[HSE06] monoclinic IGZO (space group P2/m), Re atom occupying a Ga lattice site (Re_Ga), ordered cation arrangement, net magnetization 0 μB (q = +4), 1 μB (q = +3) (remark: from an extrapolated curve; such barriers missed their lab check, and real ones can be far lower): classical electron capture barrier at charge +4 from the configuration coordinate diagram = 0.54 eV
[CCSD(T)//PBE0-D3(BJ)] gas-phase reaction GaEt3(PH3) → GaEt3 + PH3: reaction enthalpy for bond cleavage at 298 K = 33.9 kJ/mol
[B2GP-PLYP-D3(BJ)//ωB97X-D3(BJ)] the gas-phase dissociation SbH2F → SbH2 + F (remark: not checked against measurements): BDE at 0 K = 4.30 eV
[a collision-limit estimate on PBE0-D3(BJ)] gas-phase reaction Mo(NtBu)2(OEt)2 → Mo(NtBu)2(OEt) + OEt (remark: not checked against measurements): upper bound on log10(k∞/s⁻¹) at 200 °C = -19.3, upper bound on log10(k∞/s⁻¹) at 300 °C = -12.2, upper bound on log10(k∞/s⁻¹) at 400 °C = -7.2
[r²SCAN+rVV10] Lu-doped polar orthorhombic ZrO2 (Pca2₁) with Lu on 6.25% of cation sites and charge-compensating vacancies on 1.56% of O sites, film orientation (001), biaxial strain -2%, alloy model: one Zr30Lu2O63 SQS, domain state: single, tensor axes: 1 = long axis, 3 = P direction from the fluorite reference (remark: not checked against measurements; functionals disagree widely): d33,eff of a clamped film along the film normal = -2.04 pm/V
[rev-vdW-DF2] the reaction SiC* → C* + Si* on Al/Rh-terminated RhAl(110) (remark: the saddle has no imaginary mode on a rigid slab): r(C···Si) of the scissile bond in the transition structure = 2.85 Å, net atomic Bader charges summed over the adsorbate in the transition state = -1.19 e, change in forward activation energy on including zero-point energy = -0.02 eV
[ωB97M-V//ωB97X-D3(BJ)] gaseous WI5⁺, cation of: tungsten pentaiodide (remark: a ground state's spin is unsure; the ion may have a lower form): ground-state multiplicity = 1
[RPBE] Mo/TaN/Mo sandwich with bcc (110) metal and a 7-plane, Ta-terminated B1 TaN(111) interlayer, lowest layer named first, shared in-plane supercell holding 6:5:6 surface cells, peak strain 0.9%, angle between close-packed rows across the lower interface 19°, across the upper 19° (remark: the same calculation in r2SCAN missed its lab check; an idealized interface): W_adh (TaN/upper Mo) = 4.58 J/m²
[rev-vdW-DF2] saddle-point configuration for an inward H hop at the Cu(111) surface, the most weakly bound atom of an adsorbed layer of 9.9 H atoms/nm² (5 per cell), with the others left on the surface, between its most stable site up to 2.15 Å deep and that 2.15 to 4.3 Å deep: h_H above the clean-surface top atomic plane = -2.15 Å, shortest d(H–Cu) = 1.60 Å, distance d_H–H to the nearest neighbouring H of the overlayer = 3.45 Å, q_Bader(H) = -0.23 e
[transition-state theory on HSE06-D3(BJ)//r²SCAN+rVV10] hydroxylated (101) face of α-cristobalite (SiO2) bearing 4.9 Q³ silanols per nm², etch step (*NH)2(*O)SiF + HF(g) → (*NH)2SiF2 + *OH (HF breaking the Si-O back bond; NH in place of two of the site's O neighbours), 1.63 nm² surface cell (remark: r2SCAN+rVV10 missed its lab check on barriers): log₁₀ of the barrier-crossing rate (s⁻¹ per free site) from the gas phase at 25 °C and 1 Torr = -17.9, log₁₀ of the barrier-crossing rate (s⁻¹ per free site) from the gas phase at 250 °C and 1 Torr = -9.3, log₁₀ of the barrier-crossing rate (s⁻¹ per free site) from the gas phase at 600 °C and 1 Torr = -4.7, log10 of the elementary-step rate constant in s⁻¹ from the adsorbed state at T = 25 °C = -17.8, log10 of the elementary-step rate constant in s⁻¹ from the adsorbed state at T = 250 °C = -5.1, log10 of the elementary-step rate constant in s⁻¹ from the adsorbed state at T = 600 °C = 1.7
[PBEsol] diffusion of host Ru atoms along the [1-100](11-23) STGB of HCP ruthenium (remark: the same calculation in r2SCAN missed its lab check): activation enthalpy of diffusion in the [1-100] direction, including any defect formation enthalpy = 2.55 eV, activation enthalpy of diffusion in the [11-2-2] direction, including any defect formation enthalpy = 2.55 eV, minimum activation energy over directions, referenced to bulk diffusion = -3.01 eV
[rev-vdW-DF2] the reaction Mo(cyclo[CCHCHCHCH])(CH2CHCH2)(CO)2* → Mo(CH2CHCH2)(CO)2* + cyclo[CCHCHCHCH]* on Mo(321) (remark: the saddle has no imaginary mode on a rigid slab): r(Mo···C) of the scissile bond in the transition structure = 2.43 Å, net atomic Bader charges summed over the adsorbate in the transition state = -2.67 e, change in forward activation energy on including zero-point energy = 0.13 eV
[r²SCAN] amorphous In-Ga mixed oxide with a molar In-to-Ga ratio of 1:5, O atom (bonded to 3 Ga at 1.80 to 1.98 Å), undefected host, quenched structure no. 2 (remark: such values missed their lab check; a learned potential made the glass): ¹⁷O QCC (C_Q) = 4.67 MHz, asymmetry parameter of the nuclear quadrupole interaction = 0.47
[r²SCAN ΔSCF] amorphous In-Ga-Zn oxide (In:Ga:Zn = 2:3:1), In atom (with a share of the trapped electrons; neighbours O at 2.32, 2.38 and 2.38 Å; nearest metal In at 3.21 Å; 2.25 Å from the defect) at an O vacancy holding one H (charge -1; as H on metal; the missing O was bonded to 2 In and 1 Ga; nearest metals Ga at 1.8 Å, In at 2.2 Å, In at 2.2 Å, Ga at 3.4 Å and In at 3.5 Å) (remark: not checked against measurements; a learned potential made the glass; it may ionize in a larger cell; metals trap two of the electrons, and in HSE06 such forms are almost never as stable as charge +1; includes a lasting rearrangement of the glass; without the cell's charged background, about 0.2 eV higher per unit of positive charge): In 3d XPS binding energy shift vs. the mean over In atoms in the defect-free film = -0.70 eV
[r²SCAN] AlN (space group P63mc), basal 30° Shockley partial, Burgers vector 1/3⟨1-100⟩, line along ⟨11-20⟩, glide plane (0001), core structure: shuffle set, without the glide set's core column, dipole array with cores 14 Å apart (remark: not checked against measurements): minimum Al-N bond length at the Al core = 1.86 Å, largest Al–N bond distance at the Al core = 1.96 Å
[PBE0-D3(BJ)//ωB97X-D3(BJ)] gas-phase dissociative ionization e⁻ + ZnEt(OSiH3) → ZnEt + SiH3O⁺ (rearranged) + 2 e⁻ (remark: not checked against measurements): thermodynamic threshold (T = 0 K) = 10.71 eV
[transition-state theory on PBEsol with r²SCAN+rVV10's prefactor] Mo monomer on W(110) with a quarter of the first-layer atoms replaced by Ti (remark: not checked against measurements; the added element's arrangement is assumed): rate constant k_hop(25 °C) per path, easiest direction = 2.1e-11 s⁻¹, rate constant k_hop(100 °C) per path, easiest direction = 9.4e-07 s⁻¹, rate constant k_hop(250 °C) per path, easiest direction = 0.19 s⁻¹, rate constant k_hop(400 °C) per path, easiest direction = 170 s⁻¹
[rev-vdW-DF2] monoclinic MoAl4 (space group Cm): formation enthalpy at 298 K including harmonic vibrational contributions = -0.243 eV per atom
[r²SCAN] hexagonal gallium nitride (space group P63mc), Ni replacing Ga at a screw-type threading dislocation with a c-type Burgers vector, Burgers vector b = [0001], ξ ∥ [0001], most stable core structure found, defect spacing of 10.4 Å along the dislocation line: shortest bond length of Ni at the dislocation core in the 0 charge state = 1.86 Å, Löwdin charge on Ni at the dislocation core in charge state 0 = 0.88 e, Hirshfeld μ(Ni), core site, charge state 0 = 0.67 μ_B, distance of the lowest-energy site from the dislocation core centre, charge state 0 = 1.1 Å, Voronoi excess volume, before segregation, of its most favourable core site at charge 0 = 9.0 %
[r²SCAN+SOC + Boltzmann transport with a constant mean free path] tetragonal Hf2PdH2 (space group I4/mmm), r2SCAN-relaxed structure (remark: the same calculation in r2SCAN missed its lab check; a component's sign depends on the scattering that is assumed): low-field Hall coefficient R_0 for H ∥ a at T = 295 K = -1.42 ×10⁻¹⁰ m³/C, low-field ordinary R_H (295 K, H ∥ c) = -0.408 ×10⁻¹⁰ m³/C, orientationally averaged weak-field ordinary Hall coefficient at 295 K = -1.08 ×10⁻¹⁰ m³/C
[rev-vdW-DF2] reaction IrO(EtCp)* → Ir(EtCp)* + O* on Ir(111) (remark: this method missed its lab check): barrier height from the adsorbed reactant to the transition state = 0.47 eV
[PBEsol (partly with r²SCAN force constants) + T-matrix and Boltzmann transport] zincblende boron phosphide (space group F-43m), La atom occupying a B lattice site (La_B), charge-neutral defect, La displaced from the lattice site after relaxation (remark: the same calculation in r2SCAN missed its lab check; from a small supercell, whose images affect the defect strongly; the force constants are rough): lattice heat conductivity for 1 × 10¹⁷ defects per cubic centimetre at 300 K = 481 W m-1 K-1, κ_L at 300 K with 1 × 10¹⁸ defects/cm³ = 433 W m-1 K-1, phonon thermal conductivity at 300 K and a defect density of 1 × 10¹⁹ cm⁻³ = 276 W m-1 K-1, lattice thermal conductivity at 300 K for a defect concentration of 1 × 10²⁰ cm⁻³ = 87.0 W m-1 K-1
[PBEsol] rutile-phase TiO2 containing 2 Sc in place of Ti and 2 Cl in place of O per 8 formula units, lowest arrangement found, stress-free, space group Imma, the ideal rutile cell's axes a ≤ b, single domain at 0 K and fixed strain (remark: the same calculation in r2SCAN+rVV10 missed its lab check; a very soft mode makes the permittivity uncertain along one axis; functionals disagree over twofold along one direction; its symmetry isn't settled; undoped rutile TiO2 comes out much too soft): mean static relative permittivity = 610, ε_s along a = 890, static dielectric tensor component ε_bb = 890, static permittivity parallel to the c axis = 60.4
[scalar-relativistic Hartree-Fock] isolated neutral Rb–Pd diatomic system, CM-frame energies, classical scattering off the repulsive wall of the lowest electronic state found (remark: not checked against measurements): momentum-transfer cross section at 100 eV = 4.69 Å², momentum-transfer cross section at 300 eV = 3.04 Å², momentum-transfer cross section at 1000 eV = 1.73 Å², momentum-transfer cross section at 3000 eV = 0.899 Å²
[r²SCAN+rVV10] Pt(001)/P4mm-PbZr0.5Ti0.5O3(001)/Pt(001) junction in short circuit, 17 cation planes thick, ending in (Zr,Ti)O2, ordered alloy, fcc Pt strained to fit the film, abrupt single-domain model, planes counted from the interface that the polarization points away from (remark: not checked against measurements): layer-resolved density of states at E_F for cation layer 7 = 6.9e-07 per eV per cation, layer-resolved density of states at E_F for cation layer 8 = 7.5e-08 per eV per cation, layer-resolved density of states at E_F for cation layer 9 = 7.9e-07 per eV per cation, layer-resolved density of states at E_F for cation layer 10 = 5.3e-07 per eV per cation, layer-resolved density of states at E_F for cation layer 11 = 1.3e-05 per eV per cation, layer-resolved density of states at E_F for cation layer 12 = 9e-06 per eV per cation
[r²SCAN+rVV10] unsupported (-101) nanosheet comprising 8 cationic layers of m-HfO2 (P21/c), ε_∥ = +1.5% (biaxial), no surface passivation (remark: not checked against measurements): magnitude of the lateral cation–anion polar displacement at the film's mid-thickness = 0.042 Å, magnitude of the out-of-plane cation off-centering relative to the anions at the slab center = 0.000 Å
[ωB97M-V//ωB97X-D3(BJ)] gas-phase dissociative ionization e⁻ + GeMe3(OSiH3) → GeMe2(OSiH3) + CH3⁺ + 2 e⁻ (remark: not checked against measurements): thermodynamic threshold (T = 0 K) = 13.18 eV
[r²SCAN+rVV10] CF4 on an a-Al2O3 surface with an OH density of 7.2 nm⁻², molecularly adsorbed at 0.90 per nm² (remark: one small patch, and a learned potential made the glass; the surface is metastable, as it has a lower form; a bond of the surface opens): shortest nonbonded distance from F of the adsorbed species to Al of the substrate surface = 3.19 Å, largest Δr(C–F) upon adsorption = 0.014 Å
[r²SCAN] amorphous 10:1:1 indium-gallium-zinc oxide, O atom (neighbours In at 2.19 Å (which has 6 O), In at 2.20 Å (5 O), In at 2.25 Å (6 O)), undefected host, quenched structure no. 4 (remark: not checked against measurements; a learned potential made the glass): initial-state ΔBE(O 1s) vs. the O mean in the defect-free film = 0.00 eV
[rev-vdW-DF2 on r²SCAN+rVV10 geometries] organosilicate glass (SiCOH) with two methyl groups to three Si (modelled as Si27C18O45H54), reaction Si-O + H2S → Si-SH + H-O of one molecule with one Si-O bond, at one 1.64 Å bond picked for a low product, with the attacked Si bonded to 3 O and 1 C, and the leaving O to 2 Si at an angle of 134° to the bond (remark: not checked against measurements; the glass is a bond-switching model; includes a lasting rearrangement of the glass): relative energy ΔE of the reactant complex (free gas + empty glass = 0) = -0.06 eV
[DD-PBE0 on r²SCAN geometries] one excess In atom in hydrogenated a-SiCN at 39 at.% H, net charge +1, mean of the cells (remark: not checked against measurements; the glass is a bond-switching model): effective migration barrier over 10 Å, measured from the lowest site = 1.00 eV
[r²SCAN-D4//ωB97X-D3(BJ)] gaseous B2Cl4, name: diboron tetrachloride (remark: this method's mean absolute error is over its lab check's limit): vertical ionization energy = 10.10 eV, electron affinity E(optimized neutral) − E(optimized anion) = 1.98 eV